SevenNet-l3i5+D3(BJ) (machine-learned potential) predicts that rhombohedral F2I2LiY [R3m] has a ΔE_f of -2.52 eV atom⁻¹.
revPBE predicts that VMoSe5 [I4mm] (remark: doubtful: it includes the strain energy of another functional's geometry) has a ΔE_f of -0.05 eV atom⁻¹.
DFT (PBEsol) gives monoclinic Fe3Sb4W [P2/m] a ΔE_f of 0.13 eV atom⁻¹.
PET-OMat-S (machine-learned potential) predicts that HfTiVN3 [I4mm] has a ΔE_f of -1.53 eV atom⁻¹.
PET-MAD-S 1.6 (machine-learned potential) predicts that trigonal Al3In3N2Sb4 [P3m1] has a ΔE_f of -0.07 eV atom⁻¹.
r²SCAN+rVV10 gives hexagonal CNb2Zr [P63/mmc] (remark: doubtful: it includes the strain energy of another functional's geometry) a ΔE_f of -0.37 eV atom⁻¹.
DFT (PBE) predicts that La2Sc2PbSi [I4mm] (remark: doubtful: it includes the strain energy of another functional's geometry) has a ΔE_f of -0.54 eV atom⁻¹.
SevenNet-l3i5 (machine-learned potential) predicts that DyLaNi2C4 [Amm2] has a ΔE_f of -0.38 eV atom⁻¹.